Simulation summary

[LAK on r²SCAN geometries] InGaZnO4 in the amorphous state, O atom (bonded to 1 In, 1 Ga and 1 Zn; to 1 In, 1 Ga and 2 Zn without the defect; 3.21 Å from the defect) at an O vacancy holding two H (charge +2; as one H on metal and a hydroxyl; the missing O was bonded to 3 In and 1 Zn; nearest metals In at 1.8 Å, Zn at 2.0 Å, In at 2.4 Å, In at 2.6 Å and Ga at 3.5 Å) (remark: such values missed their lab check; a learned potential made the glass; includes a lasting rearrangement of the glass; the sign means little, as η is near 1): ¹⁷O quadrupolar coupling constant C_Q = 3.78 MHz
[HSE06 on r²SCAN geometries] amorphous indium zinc oxide with an atomic In:Zn ratio of 1:5, O atom (bonded to 4 Zn; 3.31 Å from the defect) at interstitial H (charge +1; as a hydroxyl; nearest metals Zn at 2.4 Å, Zn at 2.5 Å, Zn at 2.6 Å, Zn at 2.6 Å and Zn at 2.7 Å) (remark: such values missed their lab check; a learned potential made the glass; includes a lasting rearrangement of the glass): ¹⁷O quadrupolar coupling constant C_Q = -2.30 MHz
[DFT (r2SCAN)] amorphous In-Ga-Zn-O (In:Ga:Zn = 1:3:2), O atom (bonded to 2 Ga and 1 Zn; 3.02 Å from the defect) at an O vacancy holding two H (charge +2; as one H on metal and a hydroxyl; the missing O was bonded to 1 Ga and 3 Zn; nearest metals Ga at 1.7 Å, Zn at 2.1 Å, Zn at 2.2 Å, Zn at 2.7 Å and Ga at 3.0 Å) (remark: such values missed their lab check; a learned potential made the glass; includes a lasting rearrangement of the glass): ¹⁷O quadrupolar coupling constant C_Q = 5.70 MHz, asymmetry ηQ of the quadrupole coupling tensor = 0.22
[HSE06 on r²SCAN geometries] amorphous In-Ga-Zn-O (In:Ga:Zn = 3:1:2), O atom (bonded to 2 In and 2 Ga at 1.88 to 2.58 Å), defect-free, quenched sample 7 (remark: such values missed their lab check; a learned potential made the glass): ¹⁷O quadrupolar coupling constant C_Q = 3.77 MHz
[DFT (r2SCAN)] amorphous indium zinc oxide with an atomic In:Zn ratio of 1:1, O atom (bonded to 3 In and 1 Zn; 3.10 Å from the defect) at interstitial H (charge +1; as a hydroxyl; nearest metals Zn at 2.2 Å, Zn at 2.4 Å, Zn at 2.5 Å, In at 2.6 Å and In at 2.7 Å) (remark: such values missed their lab check; a learned potential made the glass; includes a lasting rearrangement of the glass): ¹⁷O quadrupolar coupling constant C_Q = 3.05 MHz, asymmetry ηQ of the quadrupole coupling tensor = 0.46
[LAK on r²SCAN geometries] amorphous indium gallium oxide with an atomic In:Ga ratio of 1:5, O atom (bonded to 3 Ga at 1.80 to 1.94 Å), defect-free, quenched sample 2 (remark: such values missed their lab check; a learned potential made the glass): ¹⁷O quadrupolar coupling constant C_Q = 4.65 MHz
[HSE06 on r²SCAN geometries] amorphous In-Ga-Zn-O (In:Ga:Zn = 2:2:1), O atom (bonded to 1 In and 2 Ga at 1.82 to 2.30 Å), defect-free, quenched sample 1 (remark: such values missed their lab check; a learned potential made the glass): ¹⁷O quadrupolar coupling constant C_Q = 5.25 MHz
[LAK on r²SCAN geometries] amorphous indium zinc oxide with an atomic In:Zn ratio of 2:1, O atom (bonded to 4 In; 3.03 Å from the defect) at an O vacancy holding two H (charge +2; as one H on metal and a hydroxyl; the missing O was bonded to 4 In; nearest metals In at 2.1 Å, In at 2.2 Å, In at 2.7 Å, In at 3.1 Å and In at 3.5 Å) (remark: such values missed their lab check; a learned potential made the glass; the sign means little, as η is near 1): ¹⁷O quadrupolar coupling constant C_Q = 1.46 MHz
[DFT (r2SCAN)] amorphous In-Ga-Zn-O (In:Ga:Zn = 5:1:6), O atom (bonded to 2 In and 2 Zn; 2.74 Å from the defect) at an O vacancy (charge +2; the missing O was bonded to 1 In, 1 Ga and 2 Zn; nearest metals Zn at 2.0 Å, Ga at 2.1 Å, In at 2.3 Å, Zn at 2.8 Å and Zn at 3.0 Å) (remark: such values missed their lab check; a learned potential made the glass): ¹⁷O quadrupolar coupling constant C_Q = 3.54 MHz, asymmetry ηQ of the quadrupole coupling tensor = 0.15
[DFT (r2SCAN)] amorphous In-Ga-Zn-O (In:Ga:Zn = 1:1:2), O atom (bonded to 2 Ga and 1 Zn; 3.36 Å from the defect) at interstitial H (charge -1; as H on metal; nearest metals Zn at 1.7 Å, Zn at 1.7 Å, Ga at 2.5 Å, Zn at 3.0 Å and Ga at 3.2 Å) (remark: such values missed their lab check; a learned potential made the glass; usually not the lowest form at this charge): ¹⁷O quadrupolar coupling constant C_Q = -4.79 MHz, asymmetry ηQ of the quadrupole coupling tensor = 0.55
[LAK on r²SCAN geometries] amorphous In-Ga-Zn-O (In:Ga:Zn = 1:4:1), O atom (bonded to 2 Ga and 1 Zn; 3.51 Å from the defect) at interstitial H (charge -1; as a hydroxyl; nearest metals Ga at 2.4 Å, Ga at 2.4 Å, Ga at 2.4 Å, Ga at 2.5 Å and Ga at 2.8 Å) (remark: such values missed their lab check; a learned potential made the glass; it may ionize in a larger cell; metals trap two of the electrons, and in HSE06 such forms are almost never as stable as charge +1): ¹⁷O quadrupolar coupling constant C_Q = 5.22 MHz
[LAK on r²SCAN geometries] amorphous In-Ga-Zn-O (In:Ga:Zn = 3:1:1), O atom (bonded to 3 In at 2.09 to 2.15 Å), defect-free, quenched sample 3 (remark: such values missed their lab check; a learned potential made the glass): ¹⁷O quadrupolar coupling constant C_Q = 3.64 MHz
[LAK on r²SCAN geometries] amorphous In-Ga-Zn-O (In:Ga:Zn = 1:2:1), O atom (bonded to 1 In and 2 Ga; 3.43 Å from the defect) at an O vacancy (charge +2; the missing O was bonded to 2 In and 1 Ga; nearest metals In at 2.4 Å, Ga at 2.6 Å, Ga at 2.8 Å, In at 3.0 Å and Ga at 3.2 Å) (remark: such values missed their lab check; a learned potential made the glass): ¹⁷O quadrupolar coupling constant C_Q = 4.07 MHz
[DFT (r2SCAN)] amorphous In-Ga-Zn-O (In:Ga:Zn = 4:2:3), O atom (bonded to 1 In, 1 Ga and 2 Zn; 3.59 Å from the defect) at interstitial H (charge -1; as H on metal; nearest metals In at 1.8 Å, In at 2.0 Å, Ga at 2.1 Å, In at 2.6 Å and In at 3.5 Å) (remark: such values missed their lab check; a learned potential made the glass; usually not the lowest form at this charge): ¹⁷O quadrupolar coupling constant C_Q = 2.81 MHz, asymmetry ηQ of the quadrupole coupling tensor = 0.63
[DFT (r2SCAN)] amorphous In-Ga-Zn-O (In:Ga:Zn = 10:1:1), O atom (bonded to 3 In and 1 Zn; 3.55 Å from the defect) at an O vacancy holding two H (charge +2; as one H on metal and a hydroxyl; the missing O was bonded to 2 In, 1 Ga and 1 Zn; nearest metals In at 2.1 Å, Zn at 2.2 Å, In at 2.2 Å, Ga at 2.4 Å and Ga at 3.7 Å) (remark: such values missed their lab check; a learned potential made the glass): ¹⁷O quadrupolar coupling constant C_Q = 2.72 MHz, asymmetry ηQ of the quadrupole coupling tensor = 0.65
[LAK on r²SCAN geometries] amorphous indium zinc oxide with an atomic In:Zn ratio of 1:3, O atom (bonded to 1 In and 3 Zn; to 1 In and 4 Zn without the defect; 2.96 Å from the defect) at interstitial H (charge -1; as a hydroxyl; nearest metals Zn at 2.2 Å, Zn at 2.3 Å, In at 2.5 Å, In at 2.6 Å and In at 2.6 Å) (remark: such values missed their lab check; a learned potential made the glass; it may ionize in a larger cell; metals trap two of the electrons, and in HSE06 such forms are almost never as stable as charge +1; includes a lasting rearrangement of the glass): ¹⁷O quadrupolar coupling constant C_Q = 2.02 MHz